Task: estimate the EAM (force field) result for Fe2PtPd9 in P4/mmm.
Answer: lowest optical phonon frequency at Γ (imaginary shown as negative) 69.50 cm-1

Task: estimate the GGA-PBEsol result for tetragonal GaIn$_3$S$_4$ in #121.
Answer: lowest optical phonon frequency at Γ (imaginary shown as negative) -47.62 cm-1

Task: estimate the PBE+D3(BJ) result for orthorhombic HgMgSe$_4$Zn$_2$ in #25 ((001) in-plane biaxial strain of +1%).
Answer: lowest optical phonon frequency at Γ (imaginary shown as negative) 22.29 cm-1

Q: What does SevenNet-l3i5 (machine-learned potential) give for SrHfP2 in R-3m (at 1 GPa)?
A: The lowest optical phonon frequency at Γ (imaginary shown as negative) is 81.58 cm-1.

Q: What does PET-OMat-S (machine-learned potential) give for rhombohedral CdGeSTe in #160?
A: The lowest optical phonon frequency at Γ (imaginary shown as negative) is 47.61 cm-1.

Q: What does rigid-ion Morse (force field) give for Ti2CaBaO6 in Fm-3m?
A: The lowest optical phonon frequency at Γ (imaginary shown as negative) is 45.30 cm-1.

Task: estimate the GGA-PBE result for trigonal CdMg$_2$O$_4$Zn in #156 ((11$\bar{2}$0) in-plane biaxial strain of +3.6%).
Answer: lowest optical phonon frequency at Γ (imaginary shown as negative) 52.91 cm-1

Q: What does PET-OMat-S (machine-learned potential) give for monoclinic Cd$_6$S$_3$Se$_2$Te in #8?
A: The lowest optical phonon frequency at Γ (imaginary shown as negative) is 31.11 cm-1.

Task: estimate the GGA-PBEsol result for tetragonal Ca$_2$O$_6$SnTi in #87.
Answer: lowest optical phonon frequency at Γ (imaginary shown as negative) -145.8 cm-1 and average high-frequency dielectric constant 4.982

Q: What does PBE+D4 give for rock-salt AlN ((111) in-plane biaxial strain of -0.8%)?
A: The lowest optical phonon frequency at Γ (imaginary shown as negative) is 494.9 cm-1.

Task: estimate the SevenNet-l3i5 (machine-learned potential) result for tetragonal CdMg$_4$O$_5$ in #139.
Answer: lowest optical phonon frequency at Γ (imaginary shown as negative) 96.09 cm-1

Task: estimate the GGA-PBEsol result for rhombohedral GeMgSSe in #160.
Answer: lowest optical phonon frequency at Γ (imaginary shown as negative) 65.82 cm-1

Q: What does PET-OMAD-S (machine-learned potential) give for rhombohedral AlZn in #166 ((0001) in-plane biaxial strain of +1%)?
A: The lowest optical phonon frequency at Γ (imaginary shown as negative) is 154.0 cm-1.

Task: estimate the rigid-ion Morse (force field) result for cubic CaO$_3$Zr (P = 4.5 GPa).
Answer: lowest optical phonon frequency at Γ (imaginary shown as negative) -85.02 cm-1

Task: estimate the PET-MAD-S 1.6 (machine-learned potential) result for W4BTe in I-4m2.
Answer: lowest optical phonon frequency at Γ (imaginary shown as negative) -75.37 cm-1

Task: estimate the GGA-PBE result for monoclinic Al$_2$Ga$_2$NP$_3$ in #6.
Answer: lowest optical phonon frequency at Γ (imaginary shown as negative) 81.89 cm-1

Q: What does PET-OMat-S (machine-learned potential) give for hexagonal Al$_3$C$_4$HfTi in #187?
A: The lowest optical phonon frequency at Γ (imaginary shown as negative) is 60.01 cm-1.

Task: estimate the LDA result for rock-salt InSb (+1.5% biaxial strain in (001), no Poisson relaxation).
Answer: lowest optical phonon frequency at Γ (imaginary shown as negative) 92.12 cm-1

Task: estimate the PET-OMat-S (machine-learned potential) result for In3SbP2 in I-4m2 (-1% biaxial strain in the (110) plane).
Answer: lowest optical phonon frequency at Γ (imaginary shown as negative) 41.50 cm-1

Task: estimate the PET-OMat-S (machine-learned potential) result for tetragonal C$_3$Hf$_2$Zr in #139 (at the lattice parameters of Hf$_2$TiC$_3$).
Answer: lowest optical phonon frequency at Γ (imaginary shown as negative) 139.8 cm-1

Task: estimate the rev-vdW-DF2 result for orthorhombic Al$_2$BGaN$_4$ in #25.
Answer: lowest optical phonon frequency at Γ (imaginary shown as negative) -163.5 cm-1

Q: What does WC give for a sheet of NbS$_2$?
A: The lowest optical phonon frequency at Γ (imaginary shown as negative) is 213.1 cm-1.

Task: estimate the PET-OMat-S (machine-learned potential) result for NaRu3Si2 in P6/mmm.
Answer: lowest optical phonon frequency at Γ (imaginary shown as negative) -111.4 cm-1

Task: estimate the GGA-PBEsol result for trigonal CdHgTe$_2$ in #156 ((0001) in-plane biaxial strain of -1%).
Answer: lowest optical phonon frequency at Γ (imaginary shown as negative) 22.06 cm-1

Task: estimate the EAM (force field) result for rhombohedral AgCo$_2$Cu$_2$ in #160.
Answer: lowest optical phonon frequency at Γ (imaginary shown as negative) 48.84 cm-1

Q: What does PET-MAD-S 1.6 (machine-learned potential) give for anti-ReO3 Cu$_3$N (uniaxial ε_[001] = -3.6%, ε$_⊥$ = 0)?
A: The lowest optical phonon frequency at Γ (imaginary shown as negative) is 62.88 cm-1.

Task: estimate the GGA-PBEsol result for a sheet of HfO$_4$Zr (uniaxial strain of +2% in the sheet plane, transverse to the shortest primitive vector, no Poisson relaxation).
Answer: lowest optical phonon frequency at Γ (imaginary shown as negative) 75.47 cm-1

Q: What does GGA-PBEsol give for InGaAlN3 in P3m1?
A: The lowest optical phonon frequency at Γ (imaginary shown as negative) is 87.51 cm-1.

Task: estimate the GGA-PBEsol result for h-MgO in P63/mmc.
Answer: lowest optical phonon frequency at Γ (imaginary shown as negative) 290.5 cm-1, average high-frequency dielectric constant 2.997, static refractive index n(0) averaged over directions 1.731 and extraordinary minus ordinary refractive index 0.003
Measurements on MgO (Fm-3m) find a refractive index of 1.74 (at 589 nm). Measurements on MgO (phase not stated) find an electronic permittivity of 2.95 (square of refractive index, labelled sodium D line).

Task: estimate the GGA-PBEsol result for Li2InGaO4 in P2/m.
Answer: lowest optical phonon frequency at Γ (imaginary shown as negative) 38.56 cm-1, average high-frequency dielectric constant 3.986 and static refractive index n(0) averaged over directions 1.996

Q: What does PET-MAD-S 1.6 (machine-learned potential) give for monoclinic F$_3$N$_3$Sc$_4$ in #5?
A: The lowest optical phonon frequency at Γ (imaginary shown as negative) is 140.1 cm-1.

Task: estimate the SevenNet-0 (machine-learned potential) result for rhombohedral CdGaInO$_4$ in #160.
Answer: lowest optical phonon frequency at Γ (imaginary shown as negative) 62.15 cm-1